Calculated properties

crystal; symmetry; case; theory; remark; result
Cs₄RuO₄; I4/m; N_O defect, 1 out of 16; r2SCAN+D3(BJ)-ATM; not the ground state; "net spin magnetic moment per cell 7 Bohr magnetons; maximum local spin moment 1.152 Bohr magnetons"
NbMn2S6; -; As substituting for S (next to 1 Mn and 2 Nb) in a sheet, 1 in 18; r2SCAN+rVV10; doubtful; net spin magnetic moment per cell 16.5 Bohr magnetons
LaFeO₃; Imma; S_O defect (5-fold site), S doping level: 16.7%; HSE06; -; "net spin magnetic moment per cell 10 Bohr magnetons; maximum local spin moment 4.105 Bohr magnetons"
Pb₇SnS₈; P4/mmm; S_Pb× defect (site 4 of 4), 32-atom supercell; r2SCAN+rVV10; doubtful: the moment doesn't fit the electron count, so bands are partly filled on this k-mesh; "net spin magnetic moment per cell 2.518 Bohr magnetons; maximum local spin moment 1.489 Bohr magnetons"
Ca2Al2O5; Ima2; Se substituting for Al (4-fold site), 1 in 8; r²SCAN; -; "net spin magnetic moment per cell 1 Bohr magnetons; maximum local spin moment 0.226 Bohr magnetons"
SbTe; P3̄m1; Mo_Sb defect (site 1 of 3), 1 out of 18; PBEsol+SOC; -; "net spin magnetic moment per cell 2.983 Bohr magnetons; maximum local spin moment 2.020 Bohr magnetons; largest absolute orbital contribution to an atom's magnetic moment 0.005 Bohr magnetons"
KAgRuF₆; P312; Hᵢ× defect, 27-atom supercell; r²SCAN; -; "net spin magnetic moment per cell 5 Bohr magnetons; maximum local spin moment 1.307 Bohr magnetons"
Cs₆Fe₂O₅; Cm; Cr_Fe defect (site 1 of 2), 1 out of 4; r²SCAN; -; "net spin magnetic moment per cell 2 Bohr magnetons; maximum local spin moment 3.161 Bohr magnetons"
MnPt3O6; Cmmm; neutral O interstitial, 30-atom cell; r2SCAN+rVV10; not the ground state; "net spin magnetic moment per cell 15 Bohr magnetons; maximum local spin moment 4.278 Bohr magnetons"
SrAl₂As₂; R3̄m; Ge_Al defect, 1 out of 14; PBEsol; doubtful; "net spin magnetic moment per cell 0.292 Bohr magnetons; maximum local spin moment 0.024 Bohr magnetons"
Cd₄Zn₃S₆Se; R3m; Vac_Cd× defect (site 1 of 4), 42-atom supercell; GAM; doubtful: the moment doesn't fit the electron count, so bands are partly filled on this k-mesh; "net spin magnetic moment per cell 1.497 Bohr magnetons; maximum local spin moment 0.240 Bohr magnetons"
SnGeS2Se2; P21/m; In substituting for Sn, 1 in 4; rVV10; doubtful: the moment doesn't fit the electron count, so bands are partly filled on this k-mesh; "net spin magnetic moment per cell 0.778 Bohr magnetons; maximum local spin moment 0.183 Bohr magnetons"
AgCrTiS4; I212121; neutral Ag-on-Cr antisite, 28-atom cell; N12; doubtful: the moment doesn't fit the electron count, so bands are partly filled on this k-mesh; "net spin magnetic moment per cell 8.376 Bohr magnetons; maximum local spin moment 2.666 Bohr magnetons"
MgO2; Pa-3; Lu substituting for Mg, 1 in 16; r²SCAN; -; "net spin magnetic moment per cell 1 Bohr magnetons; maximum local spin moment 0.077 Bohr magnetons"
Mg₂Y₃CrS₈; R3̄m; Hᵢ× defect, 28-atom supercell; PBEsol; -; "net spin magnetic moment per cell 6.926 Bohr magnetons; maximum local spin moment 3.131 Bohr magnetons"
CuMoO₄-III; -; Mg_Cu defect, 1 out of 4; r²SCAN; not the ground state; "net spin magnetic moment per cell 3 Bohr magnetons; maximum local spin moment 0.692 Bohr magnetons"